First-principles data

We ran DFT (PBEsol) on NaLiZnSe2 (P3m1) and found that its Debye temperature (elastic) is 271.0 K. When Hf2MoSb (No. 123) is calculated with DFT (PBEsol), the Debye temperature (elastic) is 286.8 K. Measurements on Nb0.8Ru0.2 (alloy, Im-3m) find a Debye temperature of 330 K. We ran HSE06 hybrid DFT on Nb4Ru (No. 166) and found that its Debye temperature (elastic) is 371.9 K. We ran HSE06 hybrid DFT on InHgBi2P2 (No. 6) and found that its Debye temperature (elastic) is 147.6 K. When MgZn2SSe2 (Cmc21) is calculated with PET-OMat-S+D3(BJ) (machine-learned potential), the Debye temperature (elastic) is 277.1 K. When Ba4Te3O (No. 221) is calculated with PET-OMAD-S (machine-learned potential), the Debye temperature (elastic) is 190.9 K. We ran DFT (PBEsol) on NaSnAs (No. 156) and found that its Debye temperature (elastic) is 212.1 K. When CaAg2Se2 (No. 164) is calculated with vdW-DF2, the Debye temperature (elastic) is 206.3 K. When LaScS2 (No. 123) is calculated with HISS, the Debye temperature (elastic) is 351.5 K. When MgAlPSe (No. 160) is calculated with DFT (PBEsol), the Debye temperature (elastic) is 354.5 K. We ran DFT (PBEsol) on LuScAu2O6 (No. 10) and found that its Debye temperature (elastic) is 324.0 K. We ran DFT (PBEsol) on Ba3STe2 (No. 164) and found that its Debye temperature (elastic) is 196.1 K.